| Crystal | Space group | System | Method | Formation energy [eV/atom] |
|---|---|---|---|---|
| InKO2 | R-3m | - | r2SCAN | -1.8 |
| HfAg2Te3 | C2/m | - | r²SCAN+rVV10 | -0.5 |
| InAu3Ca3 | Pnma | - | PBEsol | -0.7 |
| BPS4 (boron thiophosphate) | I222 | - | r²SCAN+rVV10 | -0.4 |
| GaSmTe2 | P21/m | - | HSE06+D3 | -1.2 |
| Sr2Ca(PO4)2 | R-3m | - | r2SCAN | -3.1 |
| SrAs2S4 | P1 | - | r²SCAN+rVV10 | -0.8 |
| Dy2MnIr3 | P63/mmc | - | r2SCAN | -0.8 |
| Hf | Im-3m | - | r2SCAN | 0.2 |
| Sn2Te2Se | R-3m | - | r²SCAN+rVV10 | -0.3 |
| NbSc15Bi16O48 | P1 | - | r2SCAN | -2.5 |
| IrErSi | Pnma | - | r2SCAN | -1.2 |
| ScNbNi6 | Pmm2 | - | MS2 | -0.3 |
| CuGd3O6 | Cmc21 | - | r²SCAN+U | -3.0 |
| Zr7N8 | C2/m | - | r²SCAN+rVV10 | -2.0 |
| NiSi3P4 | I-42m | - | r²SCAN+rVV10 | -0.3 |
| Gd3N2S | P-3m1 | - | r2SCAN | -1.9 |
| Hg3Pd2K | Cmcm | - | r2SCAN | -0.3 |
| GaCd2LiS4 | I-42m | - | r2SCAN | -1.0 |
| Al2SrGe2 | P-3m1 | - | r2SCAN | -0.5 |
| TiSc | Pbcm | - | r²SCAN+rVV10 | 0.1 |
| TaTi3C4 | Pm-3m | - | r2SCAN | -1.0 |
| Zr3SnC | Cmcm | - | r2SCAN | -0.8 |
| La2Ni2I | C2/m | no spin | r²SCAN+rVV10 | -0.8 |
| ordered Mg0.25Zn0.75S | P-43m | - | r2SCAN | -1.1 |
| La7CuBr12 | R-3 | - | r²SCAN+rVV10 | -1.8 |
| FeMn4Ge | P-6m2 | - | r2SCAN | 0.0 |
| SrCa24Mg7O32 | Fmmm | - | r²SCAN0 | -3.1 |
| Sn8Be7CrSb16 | I-4 | - | r2SCAN | 0.0 |
| GaZr3Te3 | P21/m | - | r2SCAN | -0.9 |
| V3KO7 | Pmmn | - | r²SCAN+U | -2.4 |
| Fe5Ti3P4 | Pm | - | r2SCAN | -0.8 |